Formula	Functional	Remark	Reaction energy (electronic) [eV]	Reaction Gibbs energy at 200 °C with all gaseous species at partial pressures of 1 bar [eV]	Reaction Gibbs energy at 300 °C with all gaseous species at partial pressures of 1 bar [eV]	Reaction Gibbs energy at 400 °C with all gaseous species at partial pressures of 1 bar [eV]
reaction Rh(CH2CHCHCH2)Cp(g) + 1/2 CH3CH(CH3)OH(g) → Rh(s) + CpH(g) + 1/2 CH3C(CH2)OH(g) + CH2CHCHCH2(g)	r2SCAN+rVV10//rev-vdW-DF2	this method missed its lab check, putting depositions too far uphill	0.67	-0.29	-0.48	-0.66